Computed values

r2SCAN run on La₃AgSiS₇ (P6₃) finished: bulk over shear modulus = 1.96, longitudinal sound speed = 4.90 km/s, transverse sound speed = 2.70 km/s, mean sound speed = 3.01 km/s, Debye temperature = 315 K, minimum lattice thermal conductivity = 0.71 W/(m K)
r2SCAN run on Au₄In₂AlSn₃ (P3m1) finished: resistivity times mean free path along worst axis = 28.8 ×10⁻¹⁶ Ω m²
r2SCAN run on ScAg₃Au₁₂ (P4/mmm) finished: permittivity at 633 nm (ε1) = -14, permittivity at 633 nm (ε2) = 5.3
r2SCAN run on CaIr₂Al₁₀ (Cmcm) finished: mean interband ε2 from 800 to 2500 nm = 34